DFT results

A sheet of BiSbSeTe2 (+1% biaxial strain in its plane) was studied in HSEsol, where its valence band maximum below the vacuum level equals 5.7 eV.
A 2D form of SnGeSeTe (uniaxial ε = +0.8% along the shortest lattice translation) was studied in HSE06@PBE (remark: doubtful), where its valence band maximum below the vacuum level equals 4.0 eV.
Within DFT (PBEsol), a 2D form of CaCdCl₄ is found to have a valence band maximum below the vacuum level of 8.0 eV.
Within r2SCAN+D4, a 2D form of GaP (lattice fixed to that of GaAs) is found to have a valence band maximum below the vacuum level of 5.5 eV.